Simulation summary

Calculations on TiNb$_{2}$Au (space group No. 123) with r²SCAN yield a minimum Nb–Nb interatomic distance of 2.76 Å and a minimum titanium–gold bond distance d$_{min}$ of 2.76 Å.
With r2SCAN+rVV10, we obtain for C$_{14}$H$_{14}$N$_{4}$O$_{3}$ (space group No. 2) a minimum hydrogen–nitrogen bond distance d$_{min}$ of 1.02 Å, a minimum carbon–hydrogen bond distance d$_{min}$ of 1.08 Å, a minimum oxygen–nitrogen bond distance d$_{min}$ of 1.23 Å, a minimum N–N interatomic distance of 1.27 Å, a minimum carbon–oxygen bond distance d$_{min}$ of 1.36 Å and a minimum C–C interatomic distance of 1.38 Å.
Calculations on Sc$_{8}$Hf$_{2}$Zr (space group No. 12) with r²SCAN yield a minimum Sc–Sc interatomic distance of 3.10 Å, a minimum scandium–hafnium bond distance d$_{min}$ of 3.16 Å and a minimum scandium–zirconium bond distance d$_{min}$ of 3.18 Å.
With r2SCAN+rVV10, we obtain for Cs2Ra2O3 (space group P21/c) a minimum radium–oxygen bond distance d$_{min}$ of 2.54 Å and a minimum cesium–oxygen bond distance d$_{min}$ of 2.92 Å.